Computed values

Calculations on EuAg15CdIn15Se16S16 [P1] with r2SCAN+rVV10 (remark: the magnetic order is undecided) yield a net magnetization of 0.1 μ_B/atom.
With r²SCAN, we obtain for Pd2PtGe3 [Pnma] a net magnetization of 0.0 μ_B/atom.
Calculations on AgSbSe [Pnma] with r2SCAN+rVV10 yield a net magnetization of 0.0 μ_B/atom.
With r²SCAN, we obtain for ErAlO3 [Pnma] (remark: 4f moments left out) a net magnetization of 0.0 μ_B/atom.
With r²SCAN, we obtain for W4Si8N16F [P63mc] a net magnetization of 0.0 μ_B/atom.
Calculations on B2AsP [Pmc21] with r2SCAN+rVV10 yield a net magnetization of 0.0 μ_B/atom.
Calculations on Cu3B2O6 [Cmmm] with r2SCAN+U+rVV10 yield a net magnetization of 0.0 μ_B/atom.
With r2SCAN+rVV10, we obtain for CsLi4AlAs2S [Cmce] a net magnetization of 0.0 μ_B/atom.
With r2SCAN+D4, we obtain for Al5SbSi2Te4 [C2/m] a net magnetization of 0.0 μ_B/atom.
Calculations on Y2N [R-3m] with r2SCAN+rVV10 yield a net magnetization of 0.0 μ_B/atom.
Calculations on NbGe [P213] with r²SCAN yield a net magnetization of 0.0 μ_B/atom.
With r²SCAN, we obtain for Y2NiRhAs2 [Pmmn] a net magnetization of 0.0 μ_B/atom.